{"formula": "Ba0.5Sr0.5HfO3/LaYO3 on Ba0.5Sr0.5HfO3(001)", "xc": "a dielectric-dependent hybrid with spin–orbit coupling", "remark": "this method failed a lab check: barrier for electrons", "CBO (LaYO3 − Ba0.5Sr0.5HfO3) [eV]": 1.194}
{"formula": "In0.25Ga0.75As0.25P0.75/Al0.5Ga0.5As0.5625P0.4375 interface, (001) orientation, at the in-plane lattice constant of GaAs", "xc": "HSE06 with spin–orbit coupling", "CBO (Al0.5Ga0.5As0.5625P0.4375 − In0.25Ga0.75As0.25P0.75) [eV]": -0.028, "VBO (In0.25Ga0.75As0.25P0.75 − Al0.5Ga0.5As0.5625P0.4375) [eV]": 0.136, "calculated band gap of In0.25Ga0.75As0.25P0.75 [eV]": 1.757, "calculated band gap of Al0.5Ga0.5As0.5625P0.4375 [eV]": 1.864}
{"formula": "In0.375Al0.0625Ga0.5625As0.25P0.75/AlGaAs (31.25% Al) interface, (001) orientation, at the in-plane lattice constant of GaAs", "xc": "HSE06 with spin–orbit coupling", "CBO (Al0.3125Ga0.6875As − In0.375Al0.0625Ga0.5625As0.25P0.75) [eV]": 0.095, "VBO (In0.375Al0.0625Ga0.5625As0.25P0.75 − Al0.3125Ga0.6875As) [eV]": -0.174, "calculated band gap of In0.375Al0.0625Ga0.5625As0.25P0.75 [eV]": 1.796, "calculated band gap of Al0.3125Ga0.6875As [eV]": 1.718}
{"formula": "ZnSTe (43.75% Te)/ZnSe interface, (001) orientation, at the in-plane lattice constant of GaAs", "xc": "HSE06 with spin–orbit coupling", "CBO (ZnSe − ZnS0.5625Te0.4375) [eV]": -0.327, "VBO (ZnS0.5625Te0.4375 − ZnSe) [eV]": 0.446, "calculated band gap of ZnS0.5625Te0.4375 [eV]": 2.200, "calculated band gap of ZnSe [eV]": 2.318}
{"formula": "AlGaSb (18.75% Al)/GaSb interface, (110) orientation, at the in-plane lattice constant of GaSb", "xc": "HSE06 with spin–orbit coupling", "CBO (GaSb − Al0.1875Ga0.8125Sb) [eV]": -0.129, "VBO (Al0.1875Ga0.8125Sb − GaSb) [eV]": -0.080, "calculated band gap of Al0.1875Ga0.8125Sb [eV]": 0.802, "calculated band gap of GaSb [eV]": 0.593}
{"formula": "HgCdSe (18.75% Hg)/ZnSeTe (81.25% Te) interface, (001) orientation, at the in-plane lattice constant of GaSb", "xc": "HSE06 with spin–orbit coupling", "CBO (ZnSe0.1875Te0.8125 − Hg0.1875Cd0.8125Se) [eV]": 1.313, "VBO (Hg0.1875Cd0.8125Se − ZnSe0.1875Te0.8125) [eV]": -0.595, "calculated band gap of Hg0.1875Cd0.8125Se [eV]": 1.035, "calculated band gap of ZnSe0.1875Te0.8125 [eV]": 1.754}
{"formula": "BiInO3/BiScO3 interface, (001) orientation, at the in-plane lattice constant of BaSnO3", "xc": "a dielectric-dependent hybrid with spin–orbit coupling", "remark": "this method failed a lab check: barrier for electrons", "CBO (BiScO3 − BiInO3) [eV]": -0.071}
{"formula": "GaAsSb (56.25% Sb)/GaSb interface, (110) orientation, at the in-plane lattice constant of GaSb", "xc": "HSE06 with spin–orbit coupling", "CBO (GaSb − GaAs0.4375Sb0.5625) [eV]": 0.640, "VBO (GaAs0.4375Sb0.5625 − GaSb) [eV]": -0.111, "calculated band gap of GaAs0.4375Sb0.5625 [eV]": 0.064, "calculated band gap of GaSb [eV]": 0.593}
{"formula": "In0.1875Al0.8125As0.5P0.5/In0.3125Al0.6875As0.3125P0.6875 interface, (110) orientation, at the in-plane lattice constant of AlAs0.9375Sb0.0625", "xc": "HSE06 with spin–orbit coupling", "CBO (In0.3125Al0.6875As0.3125P0.6875 − In0.1875Al0.8125As0.5P0.5) [eV]": -0.004, "VBO (In0.1875Al0.8125As0.5P0.5 − In0.3125Al0.6875As0.3125P0.6875) [eV]": 0.027, "calculated band gap of In0.1875Al0.8125As0.5P0.5 [eV]": 2.024, "calculated band gap of In0.3125Al0.6875As0.3125P0.6875 [eV]": 2.046}
{"formula": "In0.0625Al0.6875Ga0.25As0.75Sb0.25/In0.25Al0.375Ga0.375As interface, (001) orientation, at the in-plane lattice constant of InP", "xc": "HSE06 with spin–orbit coupling", "CBO (In0.25Al0.375Ga0.375As − In0.0625Al0.6875Ga0.25As0.75Sb0.25) [eV]": -0.414, "VBO (In0.0625Al0.6875Ga0.25As0.75Sb0.25 − In0.25Al0.375Ga0.375As) [eV]": 0.075, "calculated band gap of In0.0625Al0.6875Ga0.25As0.75Sb0.25 [eV]": 1.525, "calculated band gap of In0.25Al0.375Ga0.375As [eV]": 1.185}
{"formula": "InAsSb (18.75% Sb)/GaAsSb (68.75% Sb) interface, (001) orientation, at the in-plane lattice constant of GaSb", "xc": "HSE06 with spin–orbit coupling", "CBO (GaAs0.3125Sb0.6875 − InAs0.8125Sb0.1875) [eV]": 0.489, "VBO (InAs0.8125Sb0.1875 − GaAs0.3125Sb0.6875) [eV]": -0.300, "calculated band gap of InAs0.8125Sb0.1875 [eV]": 0.111, "calculated band gap of GaAs0.3125Sb0.6875 [eV]": 0.300}
{"formula": "Al0.3125Ga0.6875P/In0.125Al0.875P on GaP(001)", "xc": "HSE06 with spin–orbit coupling", "CBO (In0.125Al0.875P − Al0.3125Ga0.6875P) [eV]": -0.368, "VBO (Al0.3125Ga0.6875P − In0.125Al0.875P) [eV]": 0.243, "calculated band gap of Al0.3125Ga0.6875P [eV]": 2.218, "calculated band gap of In0.125Al0.875P [eV]": 2.093}
{"formula": "SiGe (65.625% Ge)/GeSn (6.25% Sn) interface, (001) orientation, at the in-plane lattice constant of Ge", "xc": "HSE06 with spin–orbit coupling", "CBO (Ge0.9375Sn0.0625 − Si0.34375Ge0.65625) [eV]": 0.137, "VBO (Si0.34375Ge0.65625 − Ge0.9375Sn0.0625) [eV]": -0.329, "calculated band gap of Si0.34375Ge0.65625 [eV]": 0.737, "calculated band gap of Ge0.9375Sn0.0625 [eV]": 0.546}
{"formula": "BiInO3/KNb0.75Sb0.25O3 interface, (001) orientation, at the in-plane lattice constant of BiInO3", "xc": "a dielectric-dependent hybrid with spin–orbit coupling", "remark": "this method failed a lab check: barrier for electrons", "CBO (KNb0.75Sb0.25O3 − BiInO3) [eV]": -0.780}
{"formula": "AlGaN (50% Al)/In0.1875Al0.75Ga0.0625N interface, (0001) orientation, at the in-plane lattice constant of GaN", "xc": "HSE06 with spin–orbit coupling", "CBO (In0.1875Al0.75Ga0.0625N − Al0.5Ga0.5N) [eV]": -0.230, "calculated band gap of Al0.5Ga0.5N [eV]": 4.121, "calculated band gap of In0.1875Al0.75Ga0.0625N [eV]": 3.937}
{"formula": "Al0.3125Ga0.6875As0.4375P0.5625/InGaP (18.75% In) interface, (001) orientation, at the in-plane lattice constant of AlP", "xc": "HSE06 with spin–orbit coupling", "CBO (In0.1875Ga0.8125P − Al0.3125Ga0.6875As0.4375P0.5625) [eV]": 0.134, "VBO (Al0.3125Ga0.6875As0.4375P0.5625 − In0.1875Ga0.8125P) [eV]": 0.074, "calculated band gap of Al0.3125Ga0.6875As0.4375P0.5625 [eV]": 1.918, "calculated band gap of In0.1875Ga0.8125P [eV]": 2.126}
{"formula": "BiSc0.25Lu0.75O3/Ba0.5Sr0.5Zr0.5Ti0.5O3 interface, (001) orientation, at the in-plane lattice constant of Ba0.5Sr0.5Zr0.5Ti0.5O3", "xc": "a dielectric-dependent hybrid with spin–orbit coupling", "remark": "this method failed a lab check: barrier for electrons", "CBO (Ba0.5Sr0.5Zr0.5Ti0.5O3 − BiSc0.25Lu0.75O3) [eV]": -0.424}
{"formula": "Sr0.5Ca0.5ZrO3/Sr0.5Ca0.5SnO3 on Ba0.5Pb0.5TiO3(001)", "xc": "a dielectric-dependent hybrid with spin–orbit coupling", "remark": "this method failed a lab check: barrier for electrons", "CBO (Sr0.5Ca0.5SnO3 − Sr0.5Ca0.5ZrO3) [eV]": -1.445}
{"formula": "GaAs0.3125Sb0.6875/AlAs0.4375Sb0.5625 on InP(001)", "xc": "HSE06 with spin–orbit coupling", "CBO (AlAs0.4375Sb0.5625 − GaAs0.3125Sb0.6875) [eV]": 0.250, "VBO (GaAs0.3125Sb0.6875 − AlAs0.4375Sb0.5625) [eV]": 0.578, "calculated band gap of GaAs0.3125Sb0.6875 [eV]": 0.652, "calculated band gap of AlAs0.4375Sb0.5625 [eV]": 1.480}
{"formula": "β-AlGaO3/β-(Al0.375Ga0.625)2O3 interface, (010) orientation, at the in-plane lattice constant of β-Ga2O3", "xc": "a dielectric-dependent hybrid with spin–orbit coupling", "CBO (β-(Al0.375Ga0.625)2O3 − β-AlGaO3) [eV]": -0.318, "calculated band gap of β-AlGaO3 [eV]": 6.116, "calculated band gap of β-(Al0.375Ga0.625)2O3 [eV]": 5.781}
{"formula": "AlP/AlAsP (50% P) interface, (001) orientation, at the in-plane lattice constant of GaP", "xc": "HSE06 with spin–orbit coupling", "CBO (AlAs0.5P0.5 − AlP) [eV]": 0.056, "VBO (AlP − AlAs0.5P0.5) [eV]": -0.408, "calculated band gap of AlP [eV]": 2.204, "calculated band gap of AlAs0.5P0.5 [eV]": 1.852}
{"formula": "Hg0.6875Cd0.3125Se/Zn0.8125Cd0.1875Te on Hg0.6875Cd0.3125Se(001)", "xc": "HSE06 with spin–orbit coupling", "CBO (Zn0.8125Cd0.1875Te − Hg0.6875Cd0.3125Se) [eV]": 1.917, "VBO (Hg0.6875Cd0.3125Se − Zn0.8125Cd0.1875Te) [eV]": -0.327, "calculated band gap of Hg0.6875Cd0.3125Se [eV]": 0.199, "calculated band gap of Zn0.8125Cd0.1875Te [eV]": 1.789}
{"formula": "InAs/Cd0.375Mg0.625Se on GaAs0.1875Sb0.8125(110)", "xc": "HSE06 with spin–orbit coupling", "remark": "this method failed a lab check: barrier for electrons", "CBO (Cd0.375Mg0.625Se − InAs) [eV]": 0.781}
{"formula": "AlAsP (93.75% P)/AlGaP (6.25% Al) interface, (001) orientation, at the in-plane lattice constant of AlAs0.0625P0.9375", "xc": "HSE06 with spin–orbit coupling", "CBO (Al0.0625Ga0.9375P − AlAs0.0625P0.9375) [eV]": 0.469, "VBO (AlAs0.0625P0.9375 − Al0.0625Ga0.9375P) [eV]": -0.547, "calculated band gap of AlAs0.0625P0.9375 [eV]": 2.207, "calculated band gap of Al0.0625Ga0.9375P [eV]": 2.129}